{"compound": "Sr2CrTaO6", "space_group": "I4/m", "method": "r²SCANh", "remark": "not the ground state", "magnetic moment [Bohr magnetons per atom]": 0.30}
{"compound": "Fe5Pt4Pd", "space_group": "Pmmm", "method": "r²SCAN", "magnetic moment [Bohr magnetons per atom]": 1.74}
{"compound": "PuAl3", "space_group": "R-3m", "method": "HISS", "remark": "not the ground state", "magnetic moment [Bohr magnetons per atom]": 1.28}
{"compound": "HfTa2VO8", "space_group": "C222", "system": "external pressure of 3 GPa", "method": "r²SCAN", "magnetic moment [Bohr magnetons per atom]": 0.23}
{"compound": "Rb2NiCl5", "space_group": "I4mm", "method": "mTASK", "magnetic moment [Bohr magnetons per atom]": 0.12}
{"compound": "TiFeCo4", "space_group": "F-43m", "method": "PBEsol", "remark": "doubtful", "magnetic moment [Bohr magnetons per atom]": 1.22}
{"compound": "ordered CeCuAl0.5Ga2.5", "space_group": "Amm2", "method": "PBEsol", "magnetic moment [Bohr magnetons per atom]": 0.08}
{"compound": "Ti4NbCo5", "space_group": "P4/mmm", "method": "WC", "magnetic moment [Bohr magnetons per atom]": 0.16}
{"compound": "UGa", "space_group": "Cmmm", "system": "started as Cmmm", "method": "HSE06", "remark": "doubtful", "magnetic moment [Bohr magnetons per atom]": 0.90}
{"compound": "Co3Pt5", "space_group": "Pmm2", "system": "same cell size and shape as Co3Ni5", "method": "HSE06", "magnetic moment [Bohr magnetons per atom]": 0.95}
{"compound": "MnMoAs2", "space_group": "Pmn2_1", "system": "parallel spins", "method": "LDA", "magnetic moment [Bohr magnetons per atom]": 0.63}
{"compound": "Sr2MnZnO2SeS", "space_group": "P3m1", "method": "PBEsol", "remark": "doubtful: a reported test of magnetic order or of stability may not show what is said of it", "magnetic moment [Bohr magnetons per atom]": 0.62}